First-principles data

InAl2AsSb2 (P3m1) by GGA-PBEsol => elastic stiffness coefficient c44 24.00 GPa, νH 0.286, Vickers hardness predicted by an empirical model 3.992 GPa, polycrystalline longitudinal elastic wave velocity vl 4.336 km/s, polycrystalline transverse sound velocity 2.373 km/s, elastic Debye temperature θD 257.3 K